Computed values

When gaseous InCl2(hmds) (name: (bis(trimethylsilyl)amido)dichloroindium) is calculated with binary-encounter-Bethe (BEB) theory on Hartree-Fock orbitals with an ωB97M-V threshold (remark: not checked against measurements), the σ_ion (total, electron impact, 70 eV) is 33.6 Å², the σ_ion (total, electron impact, 100 eV) is 32.7 Å², the σ_ion (total, electron impact, 200 eV) is 25.9 Å², the σ_ion (total, electron impact, 500 eV) is 15.2 Å² and the σ_ion (total, electron impact, 1000 eV) is 9.23 Å².
When an ordered monolayer of the thiol C8H18S (R-SH → RS* + ½ H2, R = octyl) on bare β-Mo2N(001) (5.54 molecules per nm², 1 per cell) is calculated with rev-vdW-DF2 (remark: this kind of calculation missed its lab check; r2SCAN+rVV10's magnetism here may be an artefact), the z_max(molecules) − z_max(uncoated surface), excluding H atoms is 11.2 Å.
When Li_i migration in B2 Ta1 (P6/mmm, #191) is calculated with r2SCAN, the local magnetic moment on Li in the most stable configuration is 0 μB, the relaxation volume in the lowest-energy state is 15.2 Å3 and the shortest Li–B interatomic distance in the most stable configuration is 1.93 Å.
We ran r2SCAN+rVV10 on polar orthorhombic (Pca21) HfO2 with Al on 6.25% of the cation sites and W on 3.12% of the cation sites (stress-free, one quasi-random Hf29Al2WO64 cell, single domain, axis 1 the long one and 3 along the polarization as counted from fluorite) (remark: not checked against measurements) and found that its elastic constant C44 is 91 GPa, its elastic constant C55 is 82 GPa and its elastic constant C66 is 124 GPa.
When an interstitial Ni atom in rhombohedral YOF (with the pure elements as reservoirs) is calculated with r2SCAN with HSE06 band edges (remark: a lower state may be missing; not checked against measurements), the formation energy for EF in the middle of the band gap is 3.44 eV and the equilibrium charge state for a mid-gap Fermi level is 1 e.
When EtSH adsorbed on α-quartz SiO2(10-10) with 7.6 vicinal silanols per nm² (coverage 0.76 per nm², intact) is calculated with r2SCAN+rVV10 (remark: this method missed its lab check), the adsorption energy E_ads (negative = exothermic) is -0.51 eV.
We ran HSE06 ΔSCF on r2SCAN geometries on a Ti–Mg defect pair (Ti_Hf–Mg_Hf) in Hf1 O4 Zr1 (Pc, #7) (polar orthorhombic phase, Hf and Zr in alternate (001) planes, charge -2, atom: Mg with 7 O at 2.05 to 2.52 Å, part of the defect) (remark: such values missed their lab check, which had only other elements; the frozen core may make Mg's shifts 10 to 20% too large) and found that its Mg 2p core-level binding energy shift relative to substitutional Mg on the Hf site in charge state -2 is 0.11 eV.
When a Zn atom (bonded to 3 O and 1 H; to 3 O without the defect; 2.08 Å from the defect) at an O vacancy holding two H (charge 0; as two H on metals; the missing O was bonded to 4 Zn; nearest metals Zn at 1.9 Å, Zn at 1.9 Å, Zn at 1.9 Å, Zn at 2.2 Å and Ga at 3.5 Å) in a-InGaZnO (In:Ga:Zn = 5:1:6) is calculated with r2SCAN (remark: such values missed their lab check; a learned potential made the glass), the zinc-67 quadrupolar coupling C_Q is 46.8 MHz and the ηQ is 0.31.